wurtzite AlN with Ca on 8.33% of the cation sites and Si on 8.33% of the cation sites, (0001) film at 0% biaxial strain, one quasi-random Al40Ca4Si4N48 cell by r2SCAN (remark: not checked against measurements) → longitudinal acoustic velocity along c (open circuit) 10.48 km s⁻¹